DFT results

α-cristobalite SiO2(101) with 4.9 single silanols per nm², reaction O-HfI3* + H2O + H2O → O-HfI2(OH)* + HI + H2O (co-reactant's ligand exchange; following O-H* + HfI4 → O-HfI3* + HI; the grafted Hf is bonded to one O and one OH of the surface), 1.63 nm² cell / HSE06-D3(BJ)//r2SCAN+rVV10 (remark: not checked against measurements) / pre-reaction co-adsorption energy of both molecules, negative for binding: -1.74 eV / E_rxn (separated products vs. separated reactants): 0.24 eV